Within r²SCAN, the Al_{Zn}–P_{Te} complex in sphalerite ZnTe (charge 0, C3v symmetry, local vibrational mode: the 2nd highest of 6 found about its light atoms, 2-fold degenerate) (remark: the defect has a further local mode, which wasn't calculated; further local modes may be missing) is found to have a harmonic wavenumber of 326 cm-1 and a harmonic wavenumber (64-site cell, one k-point) of 326 cm-1. The Zn_{Ga}–Zn_{Ga} complex in monoclinic Ga2O3 (charge -1, spin 1/2, on the Ga site with 4 O at a mean 1.84 Å and the Ga site with 4 O at a mean 1.84 Å, about Cs symmetry, nucleus: O with 3 Ga at 1.85 to 1.99 Å, 2.55 Å from the atom with the most spin) was studied in HSE, where its net p spin on the atom (in its PAW sphere) equals 0.085 electrons.